DFT results

| formula | symmetry | system | method | remark | result |
|---|---|---|---|---|---|
| ordered ZnSe0.5Te0.5 | P3m1, no. 156 | - | DFT (LDA) | - | elastic Debye temperature 252.5 K |
| ZrTaC2 | P4/mmm | - | SevenNet-0 (machine-learned potential) | - | bulk modulus 300 GPa |
| GeSi3C3Sn | P3m1, no. 156 | - | DFT-PBEsol | - | volume 14 Å³/atom |
| ordered MnSi0.25Ge0.75 | R3, no. 146 | (11-20) biaxial strain, ε = -1.5% | PET-OMat-S (machine-learned potential) | - | volume 13 Å³/atom |
| MnZnO2 | Pmc21 | -1% biaxial strain in the (001) plane | DFT-PBE | doubtful | density of states within about 0.2 eV of the Fermi level 0.064 states/eV per atom; spin polarisation near the Fermi level 75.00 % |
| HgZn3S4 | P3m1 | +2.25% shear strain between [1-100] and [11-20] | DFT-r2SCAN | - | hole mass (harmonic mean over directions) 0.598 m_e; energy relative to the unstrained cell 0.890 meV/atom; shear stress 0.606 GPa |
| Sr2LaRuO6 | R-3, no. 148 | (11-20) biaxial strain, ε = -3% | DFT-PBE | - | lattice constant c 13.78 Å; density 5.834 g/cm³; mean distance to the nearest neighbour 2.099 Å; shortest distance from O to its first shell of neighbours 1.950 Å; longest distance from O to its first shell of neighbours 1.981 Å; strain normal to the (11-20) plane 2.469 % |
| Sr2HfZrO6 | I4/m, no. 87 | - | DFT-PBEsol | - | static dielectric constant 41 |
| TaAs | I41md | - | rev-vdW-DF2 | - | volume 18 Å³/atom |
| ZrSiC2 | P6_3mc, no. 186 | - | r²SCAN+D3(BJ) | - | formation energy -0.1 eV/atom |
| Pt3IrAl4 | R3, no. 146 | - | DFT (LDA) | doubtful: it includes the strain energy of another functional's geometry | formation energy -1.0 eV/atom |
| ScCu | Pm-3m, no. 221 | fixed ScAg cell | DFT (LDA) | - | elastic constant C44 31.85 GPa; Poisson's ratio (Hill average) 0.257; longitudinal speed of sound in a polycrystal 4.371 km/s; transverse speed of sound in a polycrystal 2.499 km/s; elastic Debye temperature 311.6 K |
| ordered CuS0.625Se0.375 | P3m1, no. 156 | - | DFT-PBEsol | - | volume 18 Å³/atom |
| MgCdZnS3 | P3m1, no. 156 | - | DFT-PBE | - | lattice constant a 4.018 Å; lattice constant c 19.79 Å; density 3.581 g/cm³; mean distance to the nearest neighbour 2.429 Å; shortest distance from Zn to its first shell of neighbours 2.351 Å; longest distance from Zn to its first shell of neighbours 2.431 Å |
| C14 HfFe2 | - | - | DFT-r2SCAN | - | density of states within about 0.4 eV of the Fermi level 0.495 states/eV per atom; spin polarisation near the Fermi level 0.40 %; largest spin moment on one atom 2.422 μB |
| CrCl3 | - | two-dimensional crystal, ε_biax = -1.5% in plane | DFT (LDA) | - | calculated band gap 1.5 eV |